{"compound": "cyclo[CCHCH(O)CHCH]* + * → cyclo[CCCHCH(O)CH]* + H* over Ir(100)", "method": "optB88-vdW//rev-vdW-DF2", "remark": "not checked against measurements", "reaction energy at infinite separation of the adsorbed species [eV]": -0.04}
{"compound": "the reaction HCOO* → CO2* + H* on Pt(111)", "method": "RPBE//rev-vdW-DF2", "remark": "not checked against measurements", "reaction energy at infinite separation of the adsorbed species [eV]": -0.78}